compound	symmetry	theory	mean Bader basin volume (Sr) [Å³]	mean Bader basin volume (Ca) [Å³]	mean Bader basin volume (Pd) [Å³]	mean Bader basin volume (Al) [Å³]
SrCaPd<sub>2</sub>Al<sub>4</sub>	Amm2, no. 38	r²SCAN	19.5	15.3	34.0	17.0